Computed values

Within DFT-HSE06, Zn₄MgAg (space group P6̄) is found to have a transverse sound velocity vt of the polycrystalline aggregate of 2.294 km s⁻¹ and an elastic-constant Debye temperature TD of 300.6 K. Within DFT-PBEsol, RuFeSi₂ (space group P4/mmm) is found to have a transverse sound velocity vt of the polycrystalline aggregate of 3.821 km s⁻¹ and an elastic-constant Debye temperature TD of 565.2 K. Within vdW-DF-cx, SnCdAgCuS₄ (space group I4̄) is found to have a transverse sound velocity vt of the polycrystalline aggregate of 1.807 km s⁻¹ and an elastic-constant Debye temperature TD of 215.0 K. Within DFT-PBEsol, BiLi₄K₂Sb (space group Pmm2) is found to have a transverse sound velocity vt of the polycrystalline aggregate of 1.836 km s⁻¹ and an elastic-constant Debye temperature TD of 200.3 K. Within PET-OMat-S (machine-learned potential), GaAlLi₂I₈ (space group C2) is found to have a transverse sound velocity vt of the polycrystalline aggregate of 0.837 km s⁻¹ and an elastic-constant Debye temperature TD of 77.74 K. Within DFT-PBEsol, AlInSc₂N₄ (space group C2/m) is found to have a transverse sound velocity vt of the polycrystalline aggregate of 4.840 km s⁻¹ and an elastic-constant Debye temperature TD of 722.1 K. Within DFT-HSE06, CdZnRuTi₃ (space group I4/mmm) is found to have a transverse sound velocity vt of the polycrystalline aggregate of 2.906 km s⁻¹ and an elastic-constant Debye temperature TD of 383.7 K. Within DFT-PBEsol, Ta10NiPt (space group C2/m) is found to have a transverse sound velocity vt of the polycrystalline aggregate of 2.089 km s⁻¹ and an elastic-constant Debye temperature TD of 273.1 K. RbK2Nb3O9 (space group P3m1) was studied in DFT-PBEsol, where its transverse sound velocity vt of the polycrystalline aggregate equals 2.947 km s⁻¹ and its elastic-constant Debye temperature TD equals 419.0 K. B4 magnesium selenide was studied in DFT-PBEsol, where its transverse sound velocity vt of the polycrystalline aggregate equals 2.102 km s⁻¹ and its elastic-constant Debye temperature TD equals 237.4 K. Within DFT-PBEsol, AlGa₂ScN₄ (space group Pmm2) is found to have a transverse sound velocity vt of the polycrystalline aggregate of 3.985 km s⁻¹ and an elastic-constant Debye temperature TD of 583.0 K. Cu₃WTi₄ (space group P4/mmm) was studied in DFT-PBEsol, where its transverse sound velocity vt of the polycrystalline aggregate equals 2.559 km s⁻¹ and its elastic-constant Debye temperature TD equals 351.1 K.